amorphous silicon oxycarbide with 9% C and no H (modelled as Si42C10O64), reaction Si-O + HBr → Si-Br + H-O of one molecule with one Si-O bond, at one 1.65 Å bond picked for a low transition state, with the attacked Si bonded to 3 O and 1 C, and the leaving O to 2 Si at an angle of 92° to the bond | transition-state theory on r2SCAN+rVV10 (remark: not checked against measurements; the glass is a bond-switching model; may be several orders of magnitude too high; the highest of 2 saddles; no tunnelling or back reaction) | log10 of the reaction rate constant k in s⁻¹ at 25 °C, starting from the molecular precursor state beside the bond: 3.9 | log₁₀ of the pseudo-first-order rate constant per bond in s⁻¹, in equilibrium with gas at 1 bar and 25 °C: 3.9
oxygen ingress at the Al/Rh-terminated (110) face of RhAl, θ_O = 1.3 atoms/nm², lowest surface minimum → lowest subsurface minimum ≤ 2.15 Å deep | rev-vdW-DF2 + harmonic transition-state theory (remark: not checked against measurements) | log10 k (k in s⁻¹) at 200 °C: -22.7 | log10 k (k in s⁻¹) at 300 °C: -16.6 | log10 k (k in s⁻¹) at 400 °C: -12.2